DFT results

At the RPBE//rev-vdW-DF2 level, the dissociation step SiH2SiH2(a) → 2 SiH2(a) on PtSi(011) with an outermost Si layer (cell edges b < a < c) shows a forward activation barrier from the adsorbed reactant of 1.33 eV. At the optB88-vdW//rev-vdW-DF2 level, the reaction Al(C2H5)I* → AlI* + C2H5* on Al-terminated Al3Ta(110) (remark: the same calculation in rev-vdW-DF2 missed its lab check; the saddle has no imaginary mode on a rigid slab) shows a forward activation barrier from the adsorbed reactant of 0.80 eV. According to r²SCAN+rVV10//rev-vdW-DF2, the Ta(CH3NCH2)* → Ta* + CH3NCH2* step on silicon-terminated TaSi2(10-12) (remark: the same calculation in rev-vdW-DF2 missed its lab check) has a forward activation barrier from the adsorbed reactant of 1.88 eV. At the optB88-vdW//rev-vdW-DF2 level, the reaction CH2NH* → CH2N* + H* on Si-terminated hexagonal MoSi2(10-11) (remark: the same calculation in rev-vdW-DF2 missed its lab check) shows a forward activation barrier from the adsorbed reactant of 1.33 eV and an E_TS relative to the gas-phase reactant of -0.77 eV.